First-principles data

Formula & Space group & expt. & Functional & Remark & Result \\
\hline
BaMn₃O₉Sr₂ & No. 123 & - & r2SCAN+U & - & calculated least direct gap 0.74 eV \\
AlLa₂NO₃ & No. 129 & - & r2SCAN & - & net moment 0.0 μB/atom \\
3R-S₂Ta & - & S2Ta (phase not stated): formation enthalpy = -84.6 kcal/mol (298 K) & rev-vdW-DF2 & - & energy of formation -1.1 eV/atom \\
GeLi₄O₄ & No. 15 & - & r2SCAN & - & density 2.79 g/cm³; cohesive energy 4.47 eV/atom \\
Mg₃SnTe₄ & No. 164 & - & r2SCAN & - & energy of formation -0.8 eV/atom \\
CdSe₄SiTl₂ & No. 121 & - & HSEsol & - & calculated least direct gap 1.14 eV; density 6.85 g/cm³; energy above competing phases 2 meV/atom \\
Li₄O₅Re & No. 87 & - & r2SCAN & - & energy of formation -2.1 eV/atom \\
CrNi3B4 & Pm & - & r2SCAN & - & bulk modulus 278 GPa \\
KO₁₂Sb₃Zn₄ & No. 146 & - & r2SCAN & - & net moment 0.0 μB/atom \\
I₅Mn₄N & No. 82 & - & r2SCAN+U & - & largest atomic moment 3.90 μB; magnetisation 0.00 T; lead of parallel spins over the best other order -94 meV per magnetic atom \\
LaMn₃Ni₂ & No. 191 & - & r2SCAN & - & density 6.96 g/cm³; energy above competing phases 0 meV/atom; cohesive energy 4.03 eV/atom; states at Fermi level 0.58 per eV per atom \\
Mg₂S₅Y₂ & No. 63 & - & r2SCAN+rVV10 & the crystal is unstable & energy to give off solid S 1.90 eV per S atom \\